DFT results

With r2SCAN, we obtain for HgAl₂Te₂Se₂ in P1 a CBM effective mass of 0.18 m_e.
Calculations on Mg2Pb3S3Se2 in R-3m with EV93 yield a CBM effective mass of 0.34 m_e.
With WC, we obtain for willemite (zinc silicate) a CBM effective mass of 0.36 m_e.
Calculations on La4SSe5 in Immm with r2SCAN yield a CBM effective mass of 0.49 m_e.
Calculations on Be₂Ge₂PAs₃ in C2 with r2SCAN+rVV10 yield a CBM effective mass of 0.32 m_e.
With rVV10, we obtain for Hf2SeS3 in Pm a CBM effective mass of 0.50 m_e.
With HISS, we obtain for calcium tin sulfide (CaSn₂S₅) in Pmmn a CBM effective mass of 0.33 m_e.
With LDA, we obtain for an isolated sheet of SrPbZn₂O₂S₂ in P3m1 (1 layer) a CBM effective mass of 0.61 m_e.
Calculations on MnZnGa4O8 in F-43m with HSE06 yield a CBM effective mass of 0.27 m_e.
Calculations on BaGe₇As₃P₉ in P1 with r2SCAN (remark: doubtful) yield a CBM effective mass of 0.59 m_e.
Calculations on KMgSbCl6 in P312 with OFR2 yield a CBM effective mass of 1.31 m_e.
Calculations on Fr₃OI in P6₃/mmc with r2SCAN yield a CBM effective mass of 0.27 m_e.
Calculations on stannite-type Zn₂CuGaS₄ with TASK yield a CBM effective mass of 0.25 m_e.
With r2SCAN+rVV10, we obtain for an isolated sheet of tin selenide in P2₁/m (2 layers) (remark: doubtful: the cells may differ in a second way, such as a distortion that only some of them made, so their differences needn't come from the stated change) a CBM effective mass of 0.18 m_e.
With r2SCAN, we obtain for cesium thallium zinc antimonide (CsTlZn₂Sb₂) in P3̄m1 a CBM effective mass of 0.25 m_e.
Calculations on Li₄OBrCl in Cmcm with PBEsol+D3 yield a CBM effective mass of 0.44 m_e.
Calculations on magnesium cadmium zinc oxide (Mg₂CdZn₅O₈) in Pm with r2SCAN yield a CBM effective mass of 0.22 m_e.
Calculations on Rb2LiAs in Cmcm with OFR2 yield a CBM effective mass of 0.18 m_e.
Calculations on Mg₂SiGeP₂As₂ in C2 with HSE06 (remark: doubtful: two programs disagree under PBEsol) yield a CBM effective mass of 0.36 m_e.
Calculations on K2Li3AgV2O8 in P-4 with r2SCAN yield a CBM effective mass of 2.25 m_e.
With PBEsol+D3, we obtain for MgCd₂SSe₂ in Cmc2₁ a CBM effective mass of 0.13 m_e.
With LDA, we obtain for Al5GaSe6 in Cm (remark: doubtful) a CBM effective mass of 0.38 m_e.
Calculations on cesium silver arsenide (Cs₂AgAs) in Cmcm with vdW-DF2 yield a CBM effective mass of 0.24 m_e.
Calculations on BaMgO2 in Pnma with PBEsol yield a CBM effective mass of 0.55 m_e.